formula; symmetry; case; theory; remark; result
amorphous SiO2 with 4.1 OH per nm²; -; "reaction O-H* + O-Ru(C5H5)* → (O)2Ru* + CpH (later ligand exchange; following O-H* + RuCp2 → O-Ru(C5H5)* + CpH; the grafted Ru is bonded to one O and one OH of the surface), 1.45 nm² cell"; transition-state theory on ωB97M-V//r2SCAN+rVV10; "r2SCAN+rVV10 missed its lab check on barriers; a spin crossing wasn't calculated; may be largely strain; one patch of a glass that a learned potential made; the products lie above the transition state"; "log10[k(100 °C)/s⁻¹] -4.3; log10[k(200 °C)/s⁻¹] -0.6; log10[k(300 °C)/s⁻¹] 1.7; log10[k(400 °C)/s⁻¹] 3.4"
the gas-phase reaction V(OSiMe3)4 → V(OSiMe3)3 + OSiMe3; -; -; PBE0-D3(BJ); -; "d(V-O) to the leaving ligand in the reactant 1.782 Å; total Wiberg-Mayer bond order to the leaving ligand 0.89; relaxed force constant of the breaking bond 359 N/m; Bader fragment charge of the leaving ligand before dissociation -0.57 e; electronic dissociation energy to unrelaxed fragments 453 kJ mol⁻¹"
Ir(CH₂CHCH₂)(CO)₃/H₂ thermal ALD process for Ir on Ir(211); -; doses: 10 Pa for 2 s then 100 Pa for 10 s, with 5 s purges; a mean-field microkinetic model on r2SCAN+rVV10//rev-vdW-DF2 (worse than guessing on published processes); "this model missed its lab check; every site acts as a step edge in the model; the precursor already loosens a ligand as it lands; the model has no sink for the precursor's carbon, so any that stays limits growth; self-limited growth; growth that counts as self-limited may still rise with the dose"; net Ir loading per cycle at T = 100 °C 9.7 atoms/nm²
hcp ruthenium; -; -; PBEsol + Boltzmann transport; -; "phonon-limited electrical resistivity along a at 673 K 15.9 μΩ·cm; ρ_c(673 K), phonon-limited 12.2 μΩ·cm; average electrical resistivity over crystal directions at 673 K, phonon scattering only 14.5 μΩ·cm"
H_i in a-In-Ga-O (In:Ga = 1:5); -; charge -1, with H bonded to Ga at 1.59 Å, In at 2.34 Å, and 2.57 Å from the nearest O; DFT (r2SCAN); "a learned potential made the glass; this method's wavenumbers just missed their lab check"; "highest H vibrational frequency in the harmonic approximation 1827 cm^-1; q_Bader(H) -0.44 e"
Sr₃Ti₂O₇ in the Ruddlesden-Popper structure with lanthanum on strontium sites and aluminum on titanium sites (2 La and 2 Al in 2 formula units); -; lowest arrangement found, stress-free, space group P21/m, the ideal Ruddlesden-Popper cell's axes a ≤ b; DFT (PBEsol); "the same calculation in r2SCAN+rVV10 missed its lab check; its symmetry isn't settled"; "soft-mode frequency along the a axis 152 cm^-1; frequency of the soft mode polarized along b 152 cm^-1; polar soft-mode frequency ω_SM along c 197 cm^-1; soft-mode fraction of the ionic dielectric tensor component ε_ion,aa 0.28; soft-mode fraction of the ionic dielectric constant along b 0.28; fraction of the c-axis ionic permittivity due to the soft mode 0.48"
Cl-loss channel forming ZrO⁻ in DEA to gaseous ZrOCl; -; -; PBE0-D3(BJ)//ωB97X-D3(BJ); not checked against measurements; thermodynamic energy threshold E_thr at 0 K 3.75 eV
LiAl₃; Pm-3m; Al_Li–V_Li defect complex; RPBE + transition-state theory with r2SCAN vibrations; the same calculation in r2SCAN missed its lab check on diffusion in compounds; log10(D_defect / cm² s⁻¹) at 300 °C -11.4
bare RuAl (110) substrate; -; "O atom (in Cl2MoO2; bonded to Mo, and to Al and 2 Ru of the surface) of reacted MoO2Cl2 (split into Cl2MoO (on Al and Ru) and O (on Al and Ru)), coverage 1.00 per nm²"; RPBE ΔSCF on r2SCAN+rVV10 geometries; "not checked against measurements; other products may be lower"; BE(O 1s) + Φ(adsorbate-free surface) − BE(O 1s, O bonded to Mo in MoO₂Cl₂ gas) -3.53 eV
Y/Ta co-substituted Pca2₁ Hf₀.₅Zr₀.₅O₂ (Y on 12.5% of cation sites, Ta on 12.5% of cation sites); -; stress-free, one quasi-random Hf12Zr12Y4Ta4O64 cell, single domain, axis 1 the long one and 3 along the polarization as counted from fluorite; DFT (r2SCAN); not checked against measurements; "piezoelectric coefficient d33 -2.2 pm/V; piezoelectric coefficient d31 -6.1 pm/V; piezoelectric coefficient d32 -2.1 pm/V; piezoelectric coefficient d15 -4.7 pm/V; piezoelectric coefficient d24 8.2 pm/V; d33,f of a substrate-clamped film along the c axis -4.34 pm/V"
gas-phase dissociative electron attachment e⁻ + CoCp(CO)(N2) → CoCp(CO)⁻ + N2; -; -; ωB97M-V//ωB97X-D3(BJ); "not checked against measurements; the double hybrid and the other functionals disagree; a ground state's spin is unsure; spin-contaminated"; thermodynamic energy threshold E_thr at 0 K -0.76 eV
In(NCO)₂⁺ + NCO + 2e⁻ channel in electron ionization of gas-phase In(NCO)₃; -; -; ωB97M-V//ωB97X-D3(BJ); not checked against measurements; thermodynamic energy threshold E_thr at 0 K 11.62 eV
O_i in a-Ga-Zn-O (Ga:Zn = 2:1); -; at a site where it rests at charge 0 as a peroxide ion, with O bonded to Ga at 2.04 Å, Ga at 2.21 Å, and O bonded to Zn at 1.94 Å, Ga at 2.03 Å; DFT (r2SCAN); "a learned potential made the glass; not checked against measurements, and a related check on crystals missed; a single hole may be bound too weakly; one site in one model"; effective U parameter (correlation energy) -0.17 eV
zinc-blende boron phosphide; F-43m; point defect Siᵢ, neutral, 1e20 defects/cm³; PBEsol (partly with r2SCAN force constants) + T-matrix and Boltzmann transport; "the same calculation in r2SCAN missed its lab check; from a small supercell, whose images affect the defect strongly"; "average phonon-defect scattering rate at 1.5 THz due to force-constant changes only 0.11 ns⁻¹; average phonon-defect scattering rate at 2 THz due to force-constant changes only 0.38 ns⁻¹; average phonon-defect scattering rate at 3 THz due to force-constant changes only 2.6 ns⁻¹; average phonon-defect scattering rate at 4 THz due to force-constant changes only 14 ns⁻¹; average phonon-defect scattering rate at 6 THz due to force-constant changes only 140 ns⁻¹; average phonon-defect scattering rate at 8 THz due to force-constant changes only 110 ns⁻¹"
gaseous MoOF3; -; -; PBE0-D3(BJ); -; "distance from the Mo center to the coordinated F atom 1.852 Å; distance from the Mo center to the coordinated O atom 1.646 Å; IAO atomic charge at the Mo centre 1.93 e; q_Bader of the central Mo 2.64 e"
corundum (aluminum oxide); -; point defect H_O, charge -1, H relaxed off the site, like an interstitial beside a vacancy, no free-carrier scattering, 1e20 defects/cm³, averaged over directions; PBEsol (partly with r2SCAN force constants) + T-matrix and Boltzmann transport; "the same calculation in r2SCAN missed its lab check on dopants that give free carriers; the defect's scattering is probably a little low"; "lattice thermal conductivity (T = 300 K, boundary mean free path Λ_b = 20 nm) 10.5 W/m-K; lattice thermal conductivity (T = 300 K, boundary mean free path Λ_b = 100 nm) 16.3 W/m-K; lattice thermal conductivity (T = 300 K, boundary mean free path Λ_b = 1000 nm) 23.4 W/m-K"